Simulation summary

formula & space group & system & method & cutoff frequency for 50% of the phonon heat transport [cm⁻¹] & cutoff frequency for 90% of the phonon heat transport [cm⁻¹] \\
\hline
FeAlO3 & Pna21 & at 600 K & r2SCAN+U & 82 & 221 \\